Calculated properties

We ran TASK on r2SCAN geometries on crystalline silicon (Fd-3m) doped to 1.5×10²¹ cm⁻³ with substitutional vanadium (3.12 atomic percent) (neutral dopants arranged periodically, fixed undoped r2SCAN cell, without spin-orbit interaction) (remark: not checked against measurements; its carriers are neither clearly free nor bound) and found that its mag. moment/dopant is 3 μ_B, its μ(V) is 2.52 μ_B and its spin moment on the atoms adjacent to V is -0.11 μ_B.
We ran HSE06 on r2SCAN+rVV10 geometries on F-doped 2H-WSe2 (P63/mmc, 6.25% of Se sites substituted, 2.0×10²¹ cm⁻³) (3D bulk layered phase, charge-neutral ordered dopants, undoped r2SCAN+rVV10 cell, dopant site with only a mirror plane (m), no spin-orbit) (remark: not checked against measurements; another form is close in energy, and other methods may prefer it) and found that its mag. moment/dopant is 1 μ_B, its μ(F) is 0.04 μ_B and its spin moment on the atoms adjacent to F is 0.84 μ_B.
When Ge-substituted InAlP2 (P-4m2, 3.12% of In atoms replaced, dopant density 3.4×10²⁰ cm⁻³) (ordered alloy, periodic dopants in charge state q = 0, undoped lattice parameters from r2SCAN, w/o SOC) is calculated with TASK on r2SCAN geometries (remark: not checked against measurements), the mag. moment/dopant is 0.93 μ_B, the μ(Ge) is 0.19 μ_B and the spin moment on the atoms adjacent to Ge is 0.27 μ_B.
We ran LAK on r2SCAN geometries on ZnO (P63mc) at a doping level of 2.6×10²¹ cm⁻³ (6.25% substitution of Zn by Mo) (q = 0 dopants in a periodic supercell, undoped-host r2SCAN lattice parameters, site symmetry Cs, scalar-relativistic) (remark: not checked against measurements; another form is close in energy, and other methods may prefer it) and found that its mag. moment/dopant is 2.96 μ_B, its μ(Mo) is 2.36 μ_B and its spin moment on the atoms adjacent to Mo is 0.23 μ_B.